{"compound": "Lu₂TaNbO₈", "space_group": "P2", "method": "MACE-MPA-0 (machine-learned potential)", "V/N [Å3/atom]": 12}
{"compound": "Sc₄Ga₃Si", "space_group": "Pmm2", "method": "DFT-r2SCAN", "unit-cell edge length a [Å]": 3.799, "cell parameter along the b axis [Å]": 4.053, "lattice parameter c [Å]": 10.11}
{"compound": "Cd₆HgTe₇", "space_group": "R3m", "system": "neutral cadmium on the tellurium site (site 2 of 7), 42-atom supercell", "method": "DFT-r2SCAN", "avg. 1NN radial relaxation around the defect (+ outward, − inward) [Å]": -0.007, "maximum change in position of a host atom [Å]": 0.431}
{"compound": "16H polytype of cadmium iodide", "space_group": "P6₃mc", "system": "nanosheet, 2-layer-thick film", "method": "r2SCAN+D3(BJ)", "conduction band minimum below the vacuum level [eV]": 3.8}